Computed values

At the PBEsol ΔSCF on r²SCAN+rVV10 geometries level, a surface Ti atom (bonded to 5 N, and to O of the adsorbate; 0.1 Å below the adsorbate-free surface's top heavy atom; one of 2 alike) beside intact adsorbed CF3COOH on clean TiN(100) surface (surface coverage 0.86 nm⁻²) (remark: its lab check passed, but had no case like this; at best metastable, as a reacted form is lower) shows a Ti 2p3/2 core-level shift with respect to the substrate line of 0.04 eV.
According to RPBE ΔSCF on r²SCAN+rVV10 geometries, a surface Ti atom (bonded to H and 8 Si, and to C of the adsorbate; level with the adsorbate-free surface's top heavy atom) beside intact adsorbed AlEt3 on clean C54 TiSi2(001) surface (surface coverage 0.64 nm⁻²) (remark: its lab check passed, but had no case like this; the thin slab distorts; the surface is metastable, as it has a lower form) has a Ti 2p3/2 core-level shift with respect to the substrate line of 0.50 eV.